Relaxed structures from a DFT study of Zn on Ga's site at the Ga core of the 30° Shockley partial in GaSb (F-43m)

They can include metastable forms and reference structures, such as a clean host or a free molecule. Learned potentials proposed many of the starting structures, and made any amorphous part.

The defect in the dipole's cell (Ga287Sb288Zn, charge +1), relaxed in r2SCAN:
576
Lattice="23.1983 -21.2788 1.0439 21.9976 21.2788 -0.9209 0 0 17.3492" pbc="T T T"
Sb 13.515 10.173 -0.38
Ga 31.074 11.065 -0.317
Sb 18.606 6.636 -0.192
Sb 26.13 6.624 -0.154
Ga 21.115 7.512 -0.156
Ga 28.621 7.513 -0.206
Sb 21.085 10.167 -0.177
Sb 28.589 10.162 -0.222
Ga 23.59 11.048 -0.17
Ga 16.04 11.051 -0.25
Sb 16.066 13.717 -0.229
Ga 18.589 14.596 -0.153
Ga 26.089 14.589 -0.168
Sb 23.707 3.085 -0.063
Ga 18.675 3.983 -0.116
Ga 26.197 3.972 -0.083
Sb 23.59 13.704 -0.139
Sb 26.116 17.245 -0.095
Sb 18.652 17.255 -0.075
Ga 21.174 18.156 -0.042
Sb 21.348 -0.448 0.083
Ga 23.839 0.433 0.067
Ga 16.466 0.45 0.066
Ga 21.5 -3.099 0.202
Sb 14.021 -0.48 0.154
Ga 14.037 -3.142 0.306
Ga 29.051 -3.109 0.293
Sb 31.685 -7.518 0.449
Ga 11.608 -6.823 0.498
Sb 11.627 -4.21 0.507
Sb 34.22 -3.902 0.468
Sb 9.078 -7.581 0.635
Ga 34.203 -6.586 0.553
Ga 6.604 -3.129 0.765
Ga 36.765 -3.032 0.911
Sb 6.646 -0.452 0.923
Ga 4.21 0.481 1.028
Sb 44.577 -0.455 1.154
Ga 42.1 0.452 1.207
Sb 36.91 -0.376 1.336
Sb 4.566 3.121 1.295
Ga 7.122 3.986 1.371
Sb 7.179 6.646 1.479
Ga 37.313 4.061 1.601
Sb 37.355 6.7 1.646
Ga 9.716 7.492 1.697
Sb 12.361 3.043 1.834
Sb 34.823 3.239 1.83
Ga 32.343 7.601 1.823
Sb 32.334 10.231 1.838
Ga 12.254 11.086 1.762
Sb 14.812 6.632 1.869
Sb 17.311 10.172 1.931
Sb 10.364 -0.673 2.002
Ga 14.867 3.973 1.956
Ga 29.938 3.992 2.032
Sb 22.374 6.626 2.024
Sb 29.88 6.646 1.956
Ga 17.33 7.513 1.96
Ga 24.875 7.507 2.015
Sb 24.84 10.16 1.997
Ga 27.337 11.042 1.956
Ga 19.826 11.051 1.988
Sb 19.839 13.71 2.018
Sb 27.328 13.692 1.983
Ga 22.349 14.596 2.039
Sb 19.945 3.092 2.078
Sb 27.458 3.09 2.091
Ga 22.445 3.973 2.094
Sb 22.4 17.253 2.118
Ga 24.906 18.152 2.101
Sb 25.108 -0.457 2.248
Sb 32.499 -0.442 2.199
Ga 27.585 0.437 2.227
Ga 22.765 -17.263 2.333
Sb 17.617 -0.446 2.297
Ga 12.735 0.437 2.265
Ga 20.106 0.444 2.256
Sb 20.26 -18.163 2.361
Sb 22.833 -14.609 2.42
Ga 25.344 -13.725 2.437
Ga 22.828 -6.641 2.447
Sb 22.766 -3.987 2.382
Ga 17.758 -3.098 2.401
Ga 25.267 -3.109 2.393
Ga 17.848 -13.699 2.483
Sb 17.853 -11.051 2.515
Sb 25.367 -11.068 2.474
Ga 20.352 -10.172 2.47
Ga 27.882 -10.192 2.525
Sb 20.327 -7.52 2.458
Sb 27.872 -7.533 2.503
Ga 15.315 -6.653 2.535
Sb 15.275 -4 2.484
Sb 30.345 -3.989 2.5
Ga 30.387 -6.65 2.589
Ga 10.334 -3.261 2.612
Ga 32.851 -3.064 2.557
Ga 34.798 0.717 2.64
Sb 32.94 -11.107 2.694
Ga 12.847 -10.205 2.66
Sb 12.834 -7.566 2.692
Sb 35.475 -7.513 2.752
Ga 7.822 -6.711 2.822
Sb 7.837 -4.069 2.881
Ga 38.007 -6.658 2.972
Sb 38.064 -3.995 3.045
Ga 8.104 0.451 2.987
Ga 40.612 -3.126 3.147
Sb 3.05 -0.459 3.2
Ga 0.581 0.459 3.251
Sb 40.882 -0.469 3.364
Ga 38.418 0.406 3.425
Sb 8.43 3.065 3.527
Sb 38.542 3.092 3.706
Ga 36.111 7.572 3.834
Ga 10.998 3.879 3.926
Sb 10.994 6.569 3.898
Ga 33.624 4.184 3.993
Sb 33.59 6.791 3.984
Ga 13.514 7.493 4.011
Sb 13.517 10.172 3.957
Ga 31.083 11.076 4.028
Sb 18.599 6.63 4.147
Ga 28.627 7.526 4.127
Sb 28.593 10.176 4.117
Ga 16.04 11.051 4.087
Sb 16.063 13.717 4.107
Sb 16.153 3.091 4.169
Sb 31.211 3.098 4.18
Ga 18.667 3.974 4.226
Sb 26.137 6.629 4.185
Ga 21.11 7.51 4.183
Sb 21.085 10.167 4.161
Ga 23.591 11.051 4.168
Sb 23.6 13.709 4.198
Ga 18.585 14.591 4.189
Ga 26.103 14.597 4.169
Sb 26.151 17.256 4.242
Sb 23.714 3.089 4.276
Ga 26.203 3.976 4.251
Sb 18.643 17.25 4.271
Ga 21.162 18.151 4.301
Sb 28.813 -0.455 4.429
Sb 21.392 -0.448 4.42
Ga 16.297 0.447 4.435
Ga 23.875 0.439 4.411
Ga 31.281 0.42 4.378
Sb 24.001 -18.159 4.492
Ga 19.024 -17.262 4.548
Ga 26.522 -17.26 4.515
Ga 21.511 -3.1 4.543
Sb 13.794 -0.473 4.547
Sb 19.086 -14.606 4.63
Sb 26.596 -14.604 4.609
Ga 21.587 -13.718 4.598
Sb 21.6 -11.062 4.635
Ga 24.107 -10.181 4.638
Sb 24.088 -7.526 4.625
Ga 19.077 -6.639 4.629
Sb 19.02 -3.987 4.569
Sb 26.542 -3.996 4.583
Ga 14.01 -3.121 4.647
Ga 29.046 -3.102 4.63
Ga 29.12 -13.728 4.681
Sb 29.156 -11.064 4.707
Ga 16.606 -10.172 4.695
Sb 16.583 -7.525 4.689
Ga 26.598 -6.651 4.656
Sb 14.12 -11.076 4.789
Ga 31.681 -10.186 4.834
Sb 31.696 -7.509 4.78
Ga 11.544 -6.642 4.846
Sb 34.246 -3.886 4.784
Ga 34.216 -6.574 4.879
Sb 11.521 -3.974 4.86
Sb 9.067 -7.56 4.979
Ga 6.664 -3.143 5.099
Ga 36.82 -3.09 5.218
Sb 6.908 -0.477 5.205
Ga 34.904 0.711 5.167
Ga 4.407 0.453 5.327
Sb 44.529 -0.46 5.52
Sb 37.197 -0.463 5.612
Ga 42.065 0.457 5.576
Sb 4.591 3.111 5.623
Ga 7.135 3.978 5.69
Sb 7.19 6.642 5.804
Ga 37.353 4.081 5.888
Sb 37.371 6.714 5.976
Ga 9.722 7.493 6.027
Sb 34.888 3.211 6.072
Ga 12.255 11.089 6.096
Sb 12.321 3.025 6.191
Sb 14.798 6.616 6.212
Ga 32.346 7.595 6.177
Sb 32.337 10.227 6.186
Ga 14.847 3.95 6.301
Ga 29.94 3.991 6.322
Sb 29.88 6.646 6.29
Ga 17.32 7.504 6.299
Sb 17.307 10.165 6.268
Sb 24.838 10.159 6.335
Ga 19.823 11.047 6.326
Ga 27.334 11.038 6.296
Sb 27.321 13.687 6.329
Sb 19.949 3.094 6.414
Sb 27.462 3.091 6.429
Ga 22.447 3.975 6.43
Sb 22.375 6.627 6.36
Ga 24.874 7.507 6.351
Sb 19.841 13.706 6.355
Ga 22.351 14.596 6.374
Ga 24.913 18.159 6.429
Sb 32.775 -0.37 6.469
Sb 22.405 17.254 6.451
Sb 17.644 -0.452 6.57
Sb 25.115 -0.453 6.61
Ga 20.123 0.445 6.558
Ga 27.597 0.439 6.591
Sb 20.258 -18.158 6.697
Ga 22.765 -17.258 6.673
Sb 22.772 -3.984 6.726
Ga 17.758 -3.103 6.726
Ga 25.274 -3.106 6.734
Sb 22.832 -14.603 6.758
Ga 17.864 -13.691 6.813
Ga 25.342 -13.713 6.776
Sb 25.371 -11.056 6.81
Ga 20.357 -10.167 6.81
Sb 20.33 -7.515 6.802
Sb 27.888 -7.517 6.839
Ga 22.832 -6.637 6.788
Sb 15.276 -4.006 6.803
Sb 30.378 -3.962 6.824
Ga 12.568 0.421 6.766
Sb 17.859 -11.045 6.854
Ga 27.889 -10.179 6.864
Ga 15.32 -6.657 6.859
Ga 30.407 -6.629 6.919
Ga 32.888 -3.015 6.863
Sb 32.942 -11.106 7.028
Ga 12.848 -10.212 6.955
Sb 12.837 -7.574 6.955
Sb 35.473 -7.51 7.086
Ga 10.303 -3.255 7.139
Ga 7.814 -6.719 7.174
Ga 38.007 -6.673 7.317
Sb 7.813 -4.081 7.259
Sb 38.064 -4.01 7.394
Ga 40.604 -3.127 7.495
Sb 3.097 -0.45 7.472
Ga 0.62 0.459 7.549
Ga 7.933 0.478 7.494
Sb 40.841 -0.463 7.741
Sb 10.287 -0.665 7.751
Ga 38.394 0.498 7.784
Sb 8.391 3.089 7.883
Sb 38.541 3.149 8.037
Sb 10.983 6.577 8.239
Ga 36.117 7.588 8.162
Ga 10.975 3.892 8.275
Ga 33.63 4.06 8.263
Sb 33.627 6.705 8.301
Ga 13.507 7.497 8.349
Sb 13.514 10.175 8.293
Ga 16.041 11.045 8.425
Ga 31.073 11.066 8.369
Sb 16.068 13.71 8.448
Sb 16.17 3.088 8.505
Sb 31.188 3.127 8.509
Sb 18.604 6.638 8.484
Sb 26.129 6.626 8.523
Ga 21.113 7.514 8.52
Ga 28.621 7.511 8.464
Sb 21.083 10.168 8.5
Sb 28.589 10.16 8.454
Ga 23.588 11.049 8.507
Sb 23.588 13.705 8.539
Ga 18.589 14.593 8.526
Ga 26.088 14.591 8.51
Ga 31.442 0.486 8.627
Sb 23.71 3.086 8.613
Ga 18.672 3.985 8.559
Ga 26.201 3.974 8.586
Sb 26.115 17.246 8.584
Sb 18.653 17.254 8.61
Ga 21.176 18.154 8.638
Sb 28.945 -0.447 8.739
Ga 16.46 0.451 8.742
Sb 24.008 -18.159 8.825
Ga 26.53 -17.263 8.843
Sb 14.017 -0.48 8.829
Sb 21.349 -0.447 8.764
Ga 23.84 0.434 8.753
Ga 19.045 -17.252 8.89
Sb 26.6 -14.606 8.937
Ga 21.592 -13.713 8.937
Sb 19.006 -3.982 8.907
Sb 26.565 -3.982 8.919
Ga 21.501 -3.098 8.879
Sb 19.09 -14.597 8.968
Ga 29.127 -13.738 9.011
Sb 21.608 -11.057 8.973
Sb 29.157 -11.071 9.042
Ga 16.598 -10.173 9.031
Ga 24.115 -10.174 8.977
Sb 16.569 -7.523 9.029
Sb 24.102 -7.518 8.961
Ga 19.065 -6.635 8.967
Ga 26.613 -6.64 8.992
Ga 14.035 -3.142 8.981
Ga 29.081 -3.101 8.962
Sb 14.098 -11.047 9.125
Sb 31.691 -7.512 9.117
Sb 34.221 -3.897 9.113
Ga 31.68 -10.191 9.169
Ga 11.607 -6.822 9.173
Ga 34.211 -6.588 9.219
Sb 11.625 -4.21 9.182
Sb 9.077 -7.58 9.317
Ga 6.603 -3.128 9.444
Ga 36.778 -3.129 9.555
Sb 6.644 -0.451 9.604
Ga 4.207 0.482 9.712
Sb 44.586 -0.457 9.847
Sb 37.11 -0.466 9.905
Ga 42.113 0.455 9.91
Sb 4.564 3.121 9.972
Ga 7.121 3.986 10.047
Ga 37.38 4.092 10.247
Sb 7.178 6.646 10.154
Sb 37.368 6.724 10.311
Ga 34.866 0.718 10.433
Ga 9.715 7.492 10.371
Ga 12.252 11.085 10.436
Sb 12.359 3.044 10.509
Sb 34.869 3.31 10.481
Sb 14.81 6.633 10.544
Ga 32.364 7.563 10.489
Sb 32.344 10.203 10.509
Ga 14.866 3.974 10.63
Sb 29.887 6.644 10.626
Ga 17.327 7.515 10.637
Sb 17.308 10.174 10.611
Ga 27.336 11.04 10.63
Sb 10.364 -0.672 10.677
Ga 29.937 3.992 10.689
Sb 22.372 6.627 10.698
Ga 24.872 7.508 10.69
Sb 24.839 10.16 10.672
Ga 19.823 11.052 10.665
Sb 19.836 13.711 10.698
Sb 27.328 13.691 10.658
Ga 22.347 14.596 10.717
Sb 19.943 3.093 10.752
Sb 27.463 3.086 10.76
Ga 22.444 3.974 10.766
Sb 22.397 17.253 10.8
Ga 24.904 18.152 10.78
Sb 25.15 -0.452 10.913
Sb 32.6 -0.449 10.93
Ga 12.733 0.437 10.941
Ga 20.099 0.445 10.929
Ga 27.646 0.435 10.887
Sb 20.265 -18.159 11.039
Ga 22.771 -17.26 11.011
Sb 17.612 -0.447 10.971
Sb 22.836 -14.604 11.096
Ga 25.348 -13.721 11.112
Sb 25.372 -11.063 11.148
Ga 20.358 -10.166 11.144
Sb 20.333 -7.515 11.132
Ga 22.835 -6.635 11.12
Sb 22.776 -3.982 11.055
Ga 17.755 -3.1 11.075
Ga 25.279 -3.104 11.065
Ga 17.867 -13.69 11.154
Sb 17.859 -11.044 11.188
Ga 27.888 -10.186 11.199
Sb 27.883 -7.524 11.177
Ga 15.314 -6.656 11.209
Sb 15.273 -4.003 11.158
Sb 30.372 -3.978 11.174
Ga 32.904 -3.102 11.249
Ga 12.849 -10.212 11.33
Ga 30.402 -6.644 11.263
Ga 10.334 -3.261 11.288
Sb 32.938 -11.106 11.368
Sb 12.834 -7.572 11.365
Sb 35.469 -7.512 11.429
Ga 7.822 -6.71 11.5
Ga 38.004 -6.674 11.65
Sb 7.838 -4.068 11.558
Sb 38.054 -4.011 11.732
Ga 8.106 0.453 11.663
Ga 40.594 -3.124 11.824
Sb 3.045 -0.459 11.885
Ga 0.574 0.458 11.946
Sb 40.819 -0.457 12.041
Ga 38.364 0.491 12.135
Sb 8.431 3.067 12.202
Sb 38.532 3.15 12.402
Ga 36.121 7.563 12.512
Ga 10.998 3.88 12.601
Sb 10.993 6.57 12.573
Sb 13.514 10.174 12.633
Ga 33.596 4.114 12.705
Sb 33.61 6.738 12.653
Ga 13.513 7.495 12.686
Ga 31.089 11.062 12.696
Sb 16.152 3.09 12.843
Sb 18.598 6.63 12.823
Ga 28.629 7.522 12.8
Sb 21.084 10.166 12.836
Sb 28.596 10.172 12.788
Ga 16.036 11.057 12.766
Ga 23.59 11.05 12.843
Sb 16.054 13.725 12.794
Ga 26.104 14.596 12.844
Sb 23.714 3.088 12.944
Sb 31.175 3.109 12.867
Ga 18.666 3.974 12.9
Ga 26.203 3.975 12.922
Sb 26.138 6.628 12.856
Ga 21.108 7.51 12.858
Sb 23.6 13.708 12.873
Ga 18.577 14.599 12.865
Sb 26.153 17.255 12.917
Sb 18.629 17.26 12.952
Ga 21.15 18.154 12.978
Sb 28.872 -0.459 13.095
Sb 21.397 -0.449 13.083
Ga 16.295 0.446 13.109
Ga 23.882 0.438 13.065
Ga 31.346 0.463 13.115
Sb 23.997 -18.159 13.173
Ga 19.037 -17.254 13.23
Ga 26.52 -17.261 13.193
Sb 19.02 -3.988 13.241
Ga 21.512 -3.101 13.213
Sb 13.793 -0.475 13.222
Sb 19.086 -14.598 13.309
Sb 26.593 -14.606 13.285
Ga 21.589 -13.715 13.274
Sb 21.602 -11.058 13.31
Ga 24.109 -10.179 13.313
Sb 24.092 -7.522 13.298
Ga 19.077 -6.64 13.302
Ga 26.604 -6.649 13.33
Sb 26.552 -3.991 13.256
Ga 14.01 -3.123 13.321
Ga 29.064 -3.11 13.309
Ga 29.118 -13.731 13.356
Sb 29.152 -11.067 13.383
Ga 16.606 -10.177 13.37
Sb 16.583 -7.528 13.362
Sb 14.117 -11.082 13.462
Ga 31.678 -10.193 13.509
Sb 31.689 -7.516 13.461
Ga 11.545 -6.647 13.52
Sb 11.522 -3.978 13.534
Sb 34.238 -3.907 13.494
Ga 34.209 -6.591 13.566
Sb 9.07 -7.57 13.65
Ga 6.664 -3.142 13.774
Ga 36.804 -3.091 13.899
Sb 6.912 -0.477 13.88
Ga 4.412 0.453 14.002
Sb 37.06 -0.451 14.227
Sb 44.484 -0.455 14.2
Ga 42.001 0.455 14.273
Sb 4.593 3.11 14.299
Ga 7.136 3.978 14.365
Sb 7.189 6.641 14.479
Ga 37.336 4.109 14.607
Sb 37.371 6.735 14.667
Ga 9.722 7.492 14.702
Zn 34.847 0.711 14.768
Sb 34.866 3.267 14.824
Ga 12.253 11.086 14.775
Sb 12.322 3.024 14.866
Sb 14.799 6.616 14.886
Ga 32.358 7.569 14.852
Sb 17.306 10.166 14.943
Sb 32.341 10.208 14.852
Ga 14.848 3.95 14.976
Ga 29.921 3.998 15.034
Sb 22.376 6.626 15.032
Sb 29.879 6.648 14.965
Ga 17.319 7.505 14.974
Ga 24.876 7.505 15.023
Sb 24.839 10.157 15.007
Ga 19.822 11.048 14.999
Ga 27.336 11.036 14.968
Sb 19.839 13.708 15.027
Sb 27.323 13.685 15.001
Ga 22.35 14.596 15.047
Sb 19.95 3.092 15.086
Sb 27.45 3.086 15.101
Ga 22.449 3.973 15.101
Sb 22.404 17.254 15.122
Ga 24.912 18.158 15.101
Sb 17.647 -0.453 15.241
Ga 20.127 0.444 15.225
Ga 27.59 0.433 15.241
Sb 25.109 -0.457 15.263
Sb 32.63 -0.444 15.286
Sb 20.244 -18.163 15.385
Ga 22.755 -17.263 15.352
Sb 22.824 -14.608 15.436
Sb 22.77 -3.985 15.397
Ga 17.758 -3.104 15.399
Ga 25.271 -3.108 15.404
Ga 12.571 0.421 15.441
Ga 17.866 -13.683 15.496
Ga 25.335 -13.721 15.452
Sb 25.363 -11.065 15.486
Sb 17.859 -11.039 15.532
Ga 20.358 -10.165 15.486
Ga 27.879 -10.192 15.54
Sb 20.329 -7.514 15.476
Sb 27.872 -7.534 15.516
Ga 15.32 -6.66 15.534
Ga 22.831 -6.638 15.461
Sb 15.277 -4.008 15.477
Sb 30.352 -3.996 15.514
Ga 12.848 -10.219 15.632
Sb 12.838 -7.579 15.629
Ga 30.387 -6.655 15.602
Ga 32.859 -3.079 15.585
Sb 32.94 -11.107 15.705
Sb 35.468 -7.514 15.772
Ga 7.816 -6.722 15.843
Ga 10.305 -3.257 15.812
Sb 7.816 -4.083 15.93
Ga 37.994 -6.649 16.001
Sb 38.034 -3.982 16.095
Sb 3.092 -0.45 16.139
Ga 40.578 -3.115 16.174
Ga 0.613 0.457 16.212
Ga 7.938 0.479 16.166
Sb 10.29 -0.666 16.424
Sb 40.731 -0.448 16.43
Ga 38.233 0.474 16.498
Sb 8.393 3.089 16.558
Sb 38.507 3.134 16.738
Ga 10.977 3.892 16.95
Sb 10.984 6.577 16.915
Ga 36.103 7.588 16.858
Ga 33.611 4.083 17.009
Sb 33.607 6.72 17.008
Ga 13.509 7.496 17.025
Sb 16.172 3.087 17.179
Sb 31.17 3.12 17.198
Sb 28.839 -0.459 17.427
Ga 31.295 0.469 17.356
Sb 24.007 -18.161 17.498
Ga 26.529 -17.264 17.516
Ga 19.013 -17.263 17.573
Sb 26.598 -14.609 17.612
Ga 21.581 -13.72 17.615
Sb 21.6 -11.064 17.649
Sb 24.09 -7.527 17.637
Ga 19.064 -6.636 17.642
Sb 19.006 -3.983 17.581
Sb 26.544 -3.995 17.595
Sb 19.078 -14.606 17.65
Ga 29.125 -13.742 17.686
Sb 29.153 -11.075 17.718
Ga 16.595 -10.172 17.71
Ga 24.106 -10.183 17.653
Sb 16.568 -7.523 17.705
Ga 26.599 -6.651 17.668
Sb 14.095 -11.046 17.806
Ga 31.677 -10.195 17.846
